Calculated properties

* InB2N2P in Cm, monoclinic: PBEsol volume 15.0 Å³/atom